First-principles data

Calculations on TiCr2Mn (F-43m) with r²SCAN yield a log-log slope of magnetic moment versus volume of 2.42 and a bulk modulus −V(∂P/∂V) of 97.1 GPa. Calculations on tau-Co23B6 with r²SCAN yield a log-log slope of magnetic moment versus volume of 0.88 and a bulk modulus −V(∂P/∂V) of 235 GPa. With r²SCAN, we obtain for La3CrAl3Ge2 (P-62m) a log-log slope of magnetic moment versus volume of 0.77 and a bulk modulus −V(∂P/∂V) of 69.3 GPa. With r²SCAN, we obtain for ErCo2Ge2 (I4/mmm) (remark: 4f moments left out) a log-log slope of magnetic moment versus volume of 4.07 and a bulk modulus −V(∂P/∂V) of 126 GPa. Calculations on Sr4Ag2Mn3O8Se2 (I4/mmm) with r²SCAN yield a log-log slope of magnetic moment versus volume of 0.22 and a bulk modulus −V(∂P/∂V) of 101 GPa. With r²SCAN, we obtain for La12Co7Al (R-3) a log-log slope of magnetic moment versus volume of 10.7 and a bulk modulus −V(∂P/∂V) of 27.0 GPa. Calculations on Sc3CoNi (Pmmn) with r²SCAN yield a log-log slope of magnetic moment versus volume of 3.22 and a bulk modulus −V(∂P/∂V) of 89.7 GPa. Calculations on CaMnIrP2 (I-4m2) with r²SCAN yield a log-log slope of magnetic moment versus volume of 0.69 and a bulk modulus −V(∂P/∂V) of 110 GPa.